Calculated properties

With TASK, we obtain for VW2AlC2 (P6_3/mmc, No. 194) an electronic density of states near the Fermi level (within about 0.4 eV) of 0.608 states/eV per atom.
Calculations on Mg3Y3RhCuZn (P-62c, No. 190) with MS-B86bl yield an electronic density of states near the Fermi level (within about 0.4 eV) of 0.712 states/eV per atom.
Calculations on PbAsSe (Pnna) with LDA yield an electronic density of states near the Fermi level (within about 0.4 eV) of 0.413 states/eV per atom.
Calculations on TiMo3S2Te6 (P3m1, No. 156) (at 1.5 GPa) with HSE yield an electronic density of states near the Fermi level (within about 0.4 eV) of 0.163 states/eV per atom.
Calculations on HfZrTaNbSn2 (Ama2, No. 40) with BLYP yield an electronic density of states near the Fermi level (within about 0.4 eV) of 0.616 states/eV per atom.
Calculations on FeCo4Ni8 (C2/m) (at 8 GPa) with BEEF-vdW yield an electronic density of states near the Fermi level (within about 0.4 eV) of 1.069 states/eV per atom, a spin polarization P close to the Fermi level of -65.87 % and a maximum atom-resolved spin moment of 2.605 Bohr magnetons.
Calculations on RuCo2NiRh2Al6 (Pmm2, No. 25) with vdW-DF-C09 yield an electronic density of states near the Fermi level (within about 0.4 eV) of 0.358 states/eV per atom.
Calculations on Pd6NiAu (P4/mmm, No. 123) (AFM, alternating (100) planes) with r²SCAN yield an electronic density of states near the Fermi level (within about 0.4 eV) of 1.272 states/eV per atom, a maximum atom-resolved spin moment of 1.101 Bohr magnetons and an E − E(FM start) of 93.02 meV per Ni atom.
With r²SCAN, we obtain for Mg4NiRhPd2Sb4 (I222, No. 23) an electronic density of states near the Fermi level (within about 0.4 eV) of 0.480 states/eV per atom.
Calculations on BaBiO3 (Pm-3m) (at 6 GPa) with HSE12 (remark: doubtful: the cells may differ in a second way, such as a distortion that only some of them made, so their differences needn't come from the stated change) yield an electronic density of states near the Fermi level (within about 0.4 eV) of 0.109 states/eV per atom.
Calculations on Se (selenium) (Cmme, No. 67) (at 6 GPa) with rVV10 yield an electronic density of states near the Fermi level (within about 0.4 eV) of 0.568 states/eV per atom.
Calculations on Fe2Pt3Pd7 (C2/m, No. 12) (same cell size and shape as Fe2Pt3Ni7) with HSE yield an electronic density of states near the Fermi level (within about 0.4 eV) of 0.443 states/eV per atom, a spin polarization P close to the Fermi level of -40.26 % and a maximum atom-resolved spin moment of 3.657 Bohr magnetons.
With PBEsol+D3(BJ), we obtain for Cd3Zn3SeTe5 (P2/m) (at 1.5 GPa) an electronic density of states near the Fermi level (within about 0.4 eV) of 0.368 states/eV per atom.
With r²SCAN, we obtain for Sc3ZrRu4 (C2/m) an electronic density of states near the Fermi level (within about 0.4 eV) of 0.677 states/eV per atom.
With r²SCAN, we obtain for UMn2 (Cmcm, No. 63) an electronic density of states near the Fermi level (within about 0.4 eV) of 1.459 states/eV per atom.
Calculations on TaAl2 (Pnma) with r²SCAN yield an electronic density of states near the Fermi level (within about 0.4 eV) of 0.368 states/eV per atom and an energy relative to the P6422 phase of -241.8 meV/atom.